r2SCAN-L gives Au1 In1 Pd1 (I4mm, tetragonal) (-2.25% strain applied along the [001] axis) a volume per atom of 18 A^3/atom. N12 gives Cu1 Fe1 Ga8 Rh6 (I4/mmm, tetragonal) a total magnetic moment per atom of 0.1 μB per atom. LDA gives AlB2-type plutonium diboride (+3% strain along [0001], no Poisson relaxation) (remark: not the ground state) a total magnetic moment per atom of 1.2 μB per atom. r2SCAN+rVV10+SOC gives Br1 Ni1 O1 (Pmmn, orthorhombic) a density of electronic states g(E) within roughly 0.2 eV on either side of the Fermi level of 0.344 states/eV per atom, a largest local magnetic moment (spin contribution) of 0.995 μB and a maximum on-site orbital magnetic moment (absolute value) of 0.048 μB. GW (G0W0@HSE06) gives In2 Mg1 Se2 Te2 (C2, monoclinic) (biaxially strained by -3.6% in the (001) plane) a calculated energy gap of 2.1 eV. optB88-vdW gives tetragonal tungsten trioxide (P4/ncc, tetragonal) (+2.4% strain applied along the [100] axis) a calculated E$_{g}$^dir of 0.439 eV. Measurements on unstrained WO3 (P21/c) find a smallest direct gap of 3.5 eV (direct optical gap, photoelectrochemical). r2SCAN+D3(BJ) gives C$_{3}$H$_{20}$N$_{4}$Te$_{10}$ (Fmm2, orthorhombic) (remark: doubtful) a hole eff. mass (directional harmonic avg.) of 2.120 m₀. HSE06 predicts that Mg3Au4Ga (P4/mmm) has a calculated energy gap of 0.0 eV. rMS-RPBEl predicts that Ag1 As1 N1 P1 (C2, monoclinic) (36% unlike-species pairs, C2 ordering) (remark: doubtful: the cells may differ in a second way, such as a distortion that only some of them made, so their differences needn't come from the stated change) has a density of electronic states g(E) within roughly 0.4 eV on either side of the Fermi level of 0.206 states/eV per atom. r2SCAN predicts that Ga1 In1 Se2 Te2 Zn1 (C2, monoclinic) has a hole eff. mass (directional harmonic avg.) of 0.278 m₀, a VRH shear modulus G of 20.42 GPa, an isotropic Young's modulus in the Voigt–Reuss–Hill (VRH) scheme of 51.42 GPa, a Voigt-Reuss-Hill Poisson ratio ν$_{VRH}$ of 0.259 and a polycrystalline longitudinal sound velocity of 3.419 km/s. PBEsol gives Ni9 P2 Zn1 (P4/mmm, tetragonal) (remark: without LO-TO splitting) an ω$_{max}$(Γ) of 326 cm-1. PBEsol gives InBi (P4/nmm) (-3.6% biaxial strain in the (100) plane, other dimensions held) a mean in-plane stress σ$_{∥}$ (positive = tensile) of -3.923 GPa. EAM (force field) predicts that Co3 Fe1 Ni2 (Cmmm, orthorhombic) has a volume per atom of 11 A^3/atom. MACE-MPA-0 (machine-learned potential) predicts that Mg6GeO8 (Fm-3m) (-1.6% biaxial strain in the (001) plane) has a strain energy per atom of 4.350 meV per atom and a mean in-plane stress σ$_{∥}$ (positive = tensile) of -4.428 GPa. PET-OMat-S (machine-learned potential) predicts that Bi1 Ca1 N1 Pb2 (P4/mmm, tetragonal) has a softest optical mode frequency at q = 0 (negative if unstable) of -213.4 cm-1. PBEsol predicts that Fe5 Si1 Sn2 (Cmmm, orthorhombic) (+1.5% strain applied along the [010] axis) (remark: not the ground state) has an a of 5.732 angstrom, a cell parameter along the b axis of 12.22 angstrom, a lattice parameter c of 5.735 angstrom, a calculated density of 9.003 g/cm³, a mean NN distance of 2.472 angstrom and a distance from tin to the closest atom in its first coordination shell of 2.643 angstrom.